r2SCAN+rVV10 run on V2OTeI2 [Pmm2, orthorhombic] finished: density of states N(E) averaged over approximately EF ± 0.2 eV = 0.909 states/eV per atom
RPBE+D3 run on Al3Ga3As4Sb2 [Cm, monoclinic] finished: computed band-gap energy = 0.6 eV
PBE+D3(BJ) run on ordered Sn0.5Ge0.5STe [Pm, monoclinic] finished: ΔHf = -0.2 eV/atom
DFT (PBE) run on Ta3Nb5N8 [P3m1], +0.5% uniaxial strain along [0001] finished: density of states N(E) averaged over approximately EF ± 0.4 eV = 0.099 states/eV per atom